First-principles data

According to MACE-MPA-0+D3(BJ) (machine-learned potential), the (100) surface of CdZn4Se4Te (space group Imm2) (8.2 Å film) has a surface formation energy of 0.5 J/m^2.

At the DFT-PBEsol level, a RbCsHOCl(010) slab (space group Cm) (t_film = 10.8 Å) shows a surface formation energy of 0.4 J/m^2.

At the HSE12s level, the (10-10) surface plane of RuB (ruthenium monoboride) (space group P6_3/mmc) (t_film = 9.8 Å) (remark: doubtful: it includes the strain energy of another functional's geometry) shows a surface formation energy of 2.4 J/m^2.

At the HISS level, a Zr5Sc4(110) slab (space group I4/mmm) (t_film = 20.2 Å) (remark: doubtful: it includes the strain energy of another functional's geometry) shows a surface formation energy of 1.2 J/m^2.

According to PET-MAD-S 1.6 (machine-learned potential), an Ag2Ca3Ba2(110) slab (space group C2/m) (t_film = 12.6 Å) has a surface formation energy of 0.6 J/m^2.

According to hybrid DFT (HSE06), a MgBaS2(100) slab (space group Pnma) (t_film = 10.7 Å) has a surface formation energy of 0.6 J/m^2.

At the hybrid DFT (HSE06) level, a Zn3SeTe2(10-10) slab (space group P6_3mc) (t_film = 7.2 Å) shows a surface formation energy of 0.2 J/m^2.

According to MACE-MPA-0 (machine-learned potential), a Zr2HfC3(10-10) slab (space group P-3m1) (t_film = 14.2 Å) has a surface formation energy of 3.4 J/m^2.

According to DFT (LDA), an In3CuCo(11-20) slab (space group P3m1) (t_film = 8.8 Å) (remark: doubtful: it includes the strain energy of another functional's geometry) has a surface formation energy of 1.3 J/m^2.

At the DFT-PBEsol level, the (110) surface of Ca5Ga (space group P4/mmm) (7.9 Å film) shows a surface formation energy of 0.6 J/m^2.

At the hybrid DFT (HSE06) level, the (100) surface of Mg3Zn2 (space group Immm) (4.4 Å film) (remark: doubtful: it includes the strain energy of another functional's geometry) shows a surface formation energy of 0.8 J/m^2.

At the HISS level, an ordered La2AsTe0.5S0.5(110) slab (space group Imma) (t_film = 6.1 Å) (remark: doubtful: it includes the strain energy of another functional's geometry) shows a surface formation energy of 0.6 J/m^2.

At the DFT (r2SCAN) level, a Cr3V4(010) slab (space group Cm) (t_film = 4.3 Å) shows a surface formation energy of 3.3 J/m^2.

At the DFT (r2SCAN) level, a Sn4CuPd2(0001) slab (space group R-3m) (t_film = 9.0 Å) shows a surface formation energy of 0.8 J/m^2.

According to DFT (r2SCAN), an Al2AgMgSr(010) slab (space group Imm2) (t_film = 4.5 Å) has a surface formation energy of 0.9 J/m^2.

At the SevenNet-l3i5 (machine-learned potential) level, the (100) surface of Ga5PAs4 (space group I-4m2) (6.0 Å film) shows a surface formation energy of 0.6 J/m^2.